compound; space group; method; result
Sc6PtGe2Se3; C2/m; r²SCAN; "main component V_zz of the EFG tensor at Ge 2.31 ×10²¹ V/m²; EFG asymmetry (Ge) 0.62; absolute value of eQV_zz/h at the germanium nucleus 10.9 MHz; highest NQR transition frequency for Ge 1.77 MHz"
Ti₂NiB₂; Cmmm; r²SCAN; "main component V_zz of the EFG tensor at Ti -1.45 ×10²¹ V/m²; EFG asymmetry (Ti) 0.12; absolute value of eQV_zz/h at the titanium nucleus 8.65 MHz; highest NQR transition frequency for Ti 1.85 MHz; main component V_zz of the EFG tensor at Ni 3.19 ×10²¹ V/m²; EFG asymmetry (Ni) 0.04"
Ba2Pt3AgGe4; P-4m2; r²SCAN; "main component V_zz of the EFG tensor at Ba 2.43 ×10²¹ V/m²; EFG asymmetry (Ba) 0.88; absolute value of eQV_zz/h at the barium nucleus 13.8 MHz; highest NQR transition frequency for Ba 7.77 MHz; main component V_zz of the EFG tensor at Ag 4.83 ×10²¹ V/m²; EFG asymmetry (Ag) 0.00"
KPdF₅; C2/c; r²SCAN; "main component V_zz of the EFG tensor at K -1.15 ×10²¹ V/m²; EFG asymmetry (K) 0.53; absolute value of eQV_zz/h at the potassium nucleus 1.68 MHz; highest NQR transition frequency for K 0.878 MHz"
LaNi8P2; C2/m; r²SCAN; "main component V_zz of the EFG tensor at La -5.59 ×10²¹ V/m²; EFG asymmetry (La) 0.40; absolute value of eQV_zz/h at the lanthanum nucleus 27.8 MHz; highest NQR transition frequency for La 5.87 MHz; main component V_zz of the EFG tensor at P -1.80 ×10²¹ V/m²; EFG asymmetry (P) 0.22"
Rb₆TeI₂Br₂; C2/m; r²SCAN+rVV10; "main component V_zz of the EFG tensor at Te 5.76 ×10²¹ V/m²; EFG asymmetry (Te) 0.41; main component V_zz of the EFG tensor at I -1.66 ×10²¹ V/m²; EFG asymmetry (I) 0.04; absolute value of eQV_zz/h at the iodine nucleus 27.6 MHz; highest NQR transition frequency for I 8.29 MHz"
Ti₂Pt₃Zn₂; R3̄m; r²SCAN; "main component V_zz of the EFG tensor at Ti 6.90 ×10²¹ V/m²; EFG asymmetry (Ti) 0.00; absolute value of eQV_zz/h at the titanium nucleus 41.2 MHz; highest NQR transition frequency for Ti 8.83 MHz; main component V_zz of the EFG tensor at Zn -5.72 ×10²¹ V/m²; EFG asymmetry (Zn) 0.00"
Ag₃SiTe₄; I4̄2m; r²SCAN+rVV10; "main component V_zz of the EFG tensor at Si 0.02 ×10²¹ V/m²; main component V_zz of the EFG tensor at Te 37.6 ×10²¹ V/m²; EFG asymmetry (Te) 0.09"
PdTi₂S₄; Fd3̄m; r²SCAN; "main component V_zz of the EFG tensor at Pd 0.00 ×10²¹ V/m²; main component V_zz of the EFG tensor at Ti 0.00 ×10²¹ V/m²; main component V_zz of the EFG tensor at S 2.36 ×10²¹ V/m²; EFG asymmetry (S) 0.00; absolute value of eQV_zz/h at the sulfur nucleus 3.96 MHz; highest NQR transition frequency for S 1.98 MHz"
Sc₃In₂; R3̄m; r²SCAN; "main component V_zz of the EFG tensor at In 11.4 ×10²¹ V/m²; EFG asymmetry (In) 0.00; absolute value of eQV_zz/h at the indium nucleus 212 MHz; highest NQR transition frequency for In 35.4 MHz"
RbV5Se8; C2/m; r²SCAN; "main component V_zz of the EFG tensor at Rb 4.92 ×10²¹ V/m²; EFG asymmetry (Rb) 0.32; absolute value of eQV_zz/h at the rubidium nucleus 15.9 MHz; highest NQR transition frequency for Rb 8.08 MHz"
TlFe3F9; Amm2; r²SCAN+U; "main component V_zz of the EFG tensor at Tl 4.71 ×10²¹ V/m²; EFG asymmetry (Tl) 0.82"
RbKGeSeS2; C2/m; r²SCAN+rVV10; "main component V_zz of the EFG tensor at Rb 3.41 ×10²¹ V/m²; EFG asymmetry (Rb) 0.40; absolute value of eQV_zz/h at the rubidium nucleus 11.0 MHz; highest NQR transition frequency for Rb 5.64 MHz; main component V_zz of the EFG tensor at K -0.82 ×10²¹ V/m²; EFG asymmetry (K) 0.95"
K₂Cd₂Si₂O₇; P3̄1m; r²SCAN; "main component V_zz of the EFG tensor at K -4.07 ×10²¹ V/m²; EFG asymmetry (K) 0.00; absolute value of eQV_zz/h at the potassium nucleus 5.93 MHz; highest NQR transition frequency for K 2.97 MHz; main component V_zz of the EFG tensor at Cd -1.20 ×10²¹ V/m²; EFG asymmetry (Cd) 0.00"
NpMgPd6; P4/mmm; r²SCAN; "main component V_zz of the EFG tensor at Mg -0.07 ×10²¹ V/m²; EFG asymmetry (Mg) 0.21; absolute value of eQV_zz/h at the magnesium nucleus 0.360 MHz; highest NQR transition frequency for Mg 0.107 MHz"
LaAu₅Ge₂; Immm; r²SCAN; "main component V_zz of the EFG tensor at La 5.60 ×10²¹ V/m²; EFG asymmetry (La) 0.46; absolute value of eQV_zz/h at the lanthanum nucleus 27.9 MHz; highest NQR transition frequency for La 5.85 MHz; main component V_zz of the EFG tensor at Ge 5.20 ×10²¹ V/m²; EFG asymmetry (Ge) 0.72"
Ag₂Co₂F₇; I4₁/amd; r²SCAN+U; "main component V_zz of the EFG tensor at Ag -2.33 ×10²¹ V/m²; EFG asymmetry (Ag) 0.66; main component V_zz of the EFG tensor at Co 10.6 ×10²¹ V/m²; EFG asymmetry (Co) 0.54; absolute value of eQV_zz/h at the cobalt nucleus 107 MHz; highest NQR transition frequency for Co 22.3 MHz"
Ni₆GeAs; P4/mmm; r²SCAN; "main component V_zz of the EFG tensor at Ge -0.54 ×10²¹ V/m²; EFG asymmetry (Ge) 0.00; absolute value of eQV_zz/h at the germanium nucleus 2.57 MHz; highest NQR transition frequency for Ge 0.428 MHz; main component V_zz of the EFG tensor at As 1.06 ×10²¹ V/m²; EFG asymmetry (As) 0.00"
La2Pd3AuZn4; P-4m2; r²SCAN; "main component V_zz of the EFG tensor at La -1.19 ×10²¹ V/m²; EFG asymmetry (La) 0.88; absolute value of eQV_zz/h at the lanthanum nucleus 5.92 MHz; highest NQR transition frequency for La 1.16 MHz"
Na₂MgI₂Br₂; Cmmm; r²SCAN+rVV10; "main component V_zz of the EFG tensor at Na 0.187 ×10²¹ V/m²; EFG asymmetry (Na) 0.91; absolute value of eQV_zz/h at the sodium nucleus 0.471 MHz; highest NQR transition frequency for Na 0.266 MHz; main component V_zz of the EFG tensor at Mg -0.086 ×10²¹ V/m²; EFG asymmetry (Mg) 0.23"
TlGd₂CuS₄; Cmcm; r²SCAN; "main component V_zz of the EFG tensor at Tl 6.09 ×10²¹ V/m²; EFG asymmetry (Tl) 0.31; main component V_zz of the EFG tensor at Gd 1.99 ×10²¹ V/m²; EFG asymmetry (Gd) 0.35; absolute value of eQV_zz/h at the gadolinium nucleus 61.1 MHz; highest NQR transition frequency for Gd 31.2 MHz"
Ca2Pd3ZnGa4; P-4m2; r²SCAN; "main component V_zz of the EFG tensor at Ca 1.17 ×10²¹ V/m²; EFG asymmetry (Ca) 0.20; absolute value of eQV_zz/h at the calcium nucleus 1.15 MHz; highest NQR transition frequency for Ca 0.246 MHz; main component V_zz of the EFG tensor at Zn 0.98 ×10²¹ V/m²; EFG asymmetry (Zn) 0.00"
V₄SnC₂Sb; P6̄m2; r²SCAN; "main component V_zz of the EFG tensor at Sn -28.3 ×10²¹ V/m²; EFG asymmetry (Sn) 0.00; main component V_zz of the EFG tensor at C 0.19 ×10²¹ V/m²; EFG asymmetry (C) 0.00; main component V_zz of the EFG tensor at Sb -25.7 ×10²¹ V/m²; EFG asymmetry (Sb) 0.00"
Cs2CdH2Br6; C2/m; r²SCAN+rVV10; "main component V_zz of the EFG tensor at H 1.70 ×10²¹ V/m²; EFG asymmetry (H) 0.05; absolute value of eQV_zz/h at the hydrogen nucleus 0.118 MHz; highest NQR transition frequency for H 0.090 MHz"
Ti₂Mn₂Co₂GeSi; P4̄m2; r²SCAN; "main component V_zz of the EFG tensor at Mn -0.138 ×10²¹ V/m²; EFG asymmetry (Mn) 0.46; absolute value of eQV_zz/h at the manganese nucleus 1.10 MHz; highest NQR transition frequency for Mn 0.318 MHz; main component V_zz of the EFG tensor at Co -0.32 ×10²¹ V/m²; EFG asymmetry (Co) 0.72"
Cs₂PbZrO₄; Pmmn; r²SCAN; "main component V_zz of the EFG tensor at Cs 12.8 ×10²¹ V/m²; EFG asymmetry (Cs) 0.08; absolute value of eQV_zz/h at the cesium nucleus 1.06 MHz; highest NQR transition frequency for Cs 0.227 MHz; main component V_zz of the EFG tensor at Pb -34.2 ×10²¹ V/m²; EFG asymmetry (Pb) 0.84"
TiCo₄Zn; F4̄3m; r²SCAN; "main component V_zz of the EFG tensor at Ti 0.00 ×10²¹ V/m²; main component V_zz of the EFG tensor at Co -5.05 ×10²¹ V/m²; EFG asymmetry (Co) 0.00; absolute value of eQV_zz/h at the cobalt nucleus 51.2 MHz; highest NQR transition frequency for Co 11.0 MHz; main component V_zz of the EFG tensor at Zn 0.00 ×10²¹ V/m²"
LiFeV(PO4)2F2; P1; r²SCAN+U; "main component V_zz of the EFG tensor at Li -0.084 ×10²¹ V/m²; EFG asymmetry (Li) 0.33; absolute value of eQV_zz/h at the lithium nucleus 0.082 MHz; highest NQR transition frequency for Li 0.042 MHz; main component V_zz of the EFG tensor at Fe 7.60 ×10²¹ V/m²; EFG asymmetry (Fe) 0.30"
HfNi₄Cu; F4̄3m; r²SCAN; "main component V_zz of the EFG tensor at Hf 0.00 ×10²¹ V/m²; main component V_zz of the EFG tensor at Ni -1.95 ×10²¹ V/m²; EFG asymmetry (Ni) 0.00; absolute value of eQV_zz/h at the nickel nucleus 7.65 MHz; highest NQR transition frequency for Ni 3.82 MHz; main component V_zz of the EFG tensor at Cu 0.00 ×10²¹ V/m²"
V6IrSb; Pm-3; r²SCAN; "main component V_zz of the EFG tensor at V 3.80 ×10²¹ V/m²; EFG asymmetry (V) 0.27; absolute value of eQV_zz/h at the vanadium nucleus 4.78 MHz; highest NQR transition frequency for V 1.02 MHz; main component V_zz of the EFG tensor at Ir 0.00 ×10²¹ V/m²; main component V_zz of the EFG tensor at Sb 0.00 ×10²¹ V/m²"
LaCH; C2/m; r²SCAN; "main component V_zz of the EFG tensor at La -6.22 ×10²¹ V/m²; EFG asymmetry (La) 0.13; absolute value of eQV_zz/h at the lanthanum nucleus 31.0 MHz; highest NQR transition frequency for La 6.63 MHz; main component V_zz of the EFG tensor at C -5.39 ×10²¹ V/m²; EFG asymmetry (C) 0.00"
Ti₃GaC; C2/m; r²SCAN; "main component V_zz of the EFG tensor at Ga 7.85 ×10²¹ V/m²; EFG asymmetry (Ga) 0.56; absolute value of eQV_zz/h at the gallium nucleus 32.5 MHz; highest NQR transition frequency for Ga 17.0 MHz; main component V_zz of the EFG tensor at C 0.27 ×10²¹ V/m²; EFG asymmetry (C) 0.43"